- MgCu2SiS2Se2 (Fmm2, orthorhombic), Ga_Si defect, 1 of 4 replaced: PET-OMAD-S (machine-learned potential) substitutional energy -0.03 eV
- Cu6ZnGa (P-6m2, hexagonal), Li_Ga defect, 1 of 6 replaced: BEEF-vdW (remark: doubtful: it includes the strain energy of another functional's geometry) substitutional energy 0.14 eV
- D022 NbPd3 (I4/mmm, tetragonal), Ti_Pd defect (site 2 of 2), 1 of 27 replaced: r2SCAN+D3(BJ) substitutional energy 0.76 eV
- CuAlSeTe (Cc, monoclinic), S_Te defect, 1 of 10 replaced: r2SCAN substitutional energy -0.91 eV
- SnGe3O8 (P2/m, monoclinic), Se_O defect (site 3 of 4), 1 of 32 replaced: AM05 (remark: doubtful: it includes the strain energy of another functional's geometry) substitutional energy 4.99 eV
- Cr2Hf2C3 (P-1, triclinic), Mo_Cr defect, 1 of 10 replaced: BEEF-vdW (remark: doubtful: it includes the strain energy of another functional's geometry) substitutional energy 0.11 eV
- RbVN2 (Fd-3m), P substituting for N, 1 in 16: SOGGA (remark: doubtful: the cell's symmetry or starting geometry may have kept it from a lower structure) substitutional energy 1.76 eV
- SrTl2O2 (R-3m, rhombohedral), Hg_Tl defect, 1 of 14 replaced: r2SCAN+rVV10 substitutional energy 1.47 eV
- HfNiAuAl (P-3m1), Ta substituting for Hf, 1 in 8: PBEsol substitutional energy 1.25 eV
- LiH2OCl (Pmma, orthorhombic), F_O defect, 1 of 8 replaced: BLYP (remark: doubtful: it includes the strain energy of another functional's geometry) substitutional energy 3.95 eV
- Sc4PSe2S (P2/m, monoclinic), Te_S defect, 1 of 4 replaced: HSE06 substitutional energy 2.07 eV
- TaNbAsP (Pc, monoclinic), Zr_Ta defect (site 1 of 2), 1 of 8 replaced: r2SCAN+rVV10 (remark: doubtful) substitutional energy -0.78 eV
- YRuCo2Ga4 (R-3m, rhombohedral), Zn_Ga defect (13-fold site), 1 of 16 replaced: r2SCAN+SOC (remark: doubtful: it includes the strain energy of another functional's geometry) substitutional energy 0.60 eV
- HfTaB4 (P6/mmm, hexagonal), Zr_Hf defect, 1 of 4 replaced: r2SCAN substitutional energy -0.03 eV
- Ba3PtAs4 (C2/m), Pd substituting for Pt, 1 in 5: PBEsol substitutional energy 0.12 eV
- scheelite-type CaMoO4 (I41/a), Sn substituting for Ca, 1 in 4: HSE06 substitutional energy 5.34 eV
- ZrSnS2Te2 (P3m1), Ga substituting for Sn (next to 6 S), 1 in 8: PET-OMAD-S (machine-learned potential) (remark: doubtful: it includes the strain energy of another functional's geometry) substitutional energy 0.11 eV
- PtPdNi3 (C2/m, monoclinic), Au_Pd defect, 1 of 6 replaced: r2SCAN substitutional energy 0.22 eV
- AsNbO4 (P-1, triclinic), Si_As defect, 1 of 6 replaced: r2SCAN (remark: doubtful: it includes the strain energy of another functional's geometry) substitutional energy -1.59 eV
- SrAu2In (R-3m, rhombohedral), Cd_In defect, 1 of 8 replaced: r2SCAN substitutional energy 0.15 eV
- Sn6Ge5Si5 (P3m1), Sb substituting for Ge (site 3 of 5), 1 in 15: PET-OMAD-S+D3(BJ) (machine-learned potential) substitutional energy 0.41 eV
- Ti3ZnC2 (P63/mmc), Hf substituting for Ti (3-fold site), 1 in 24: SevenNet-0 (machine-learned potential) substitutional energy 0.27 eV
- Mg3Zn5Se4Te4 (Pm), Cd substituting for Zn (site 1 of 5), 1 in 10: MACE-MPA-0 (machine-learned potential) substitutional energy 0.11 eV
- BaRh2SnAs (I4mm, tetragonal), Sb_As defect, 1 of 5 replaced: r2SCAN substitutional energy 0.62 eV
- SrScPt2In (I-4m2, tetragonal), Mg_In defect, 1 of 5 replaced: HSE06 substitutional energy 0.11 eV
- WPO5 (C2/c), N substituting for O (site 3 of 3), 1 in 20: PBEsol substitutional energy 2.39 eV
- WSSe (P-6m2, hexagonal), Br_S defect, 1 of 8 replaced: rev-vdW-DF2 substitutional energy 1.88 eV
- cubic indium(III) nitride, Nb_In defect, 1 of 16 replaced: HSE06 (remark: doubtful: it includes the strain energy of another functional's geometry) substitutional energy -1.42 eV
- Ag2Ga3Al6 (R-3m), Hg substituting for Ga (site 1 of 2), 1 in 12: PBEsol substitutional energy 0.34 eV
- MgSiO3 post-perovskite (Cmcm), Cr substituting for Mg, 1 in 12: r2SCAN+rVV10 (remark: doubtful: it includes the strain energy of another functional's geometry) substitutional energy 3.25 eV
- Zr2MoSi2 (P4/mbm, tetragonal), C_Si defect, 1 of 12 replaced: HSE06 substitutional energy 2.19 eV
- Nb6Zn7 (R-3m, rhombohedral), In_Zn defect (6-fold site), 1 of 28 replaced: r2SCAN substitutional energy 0.31 eV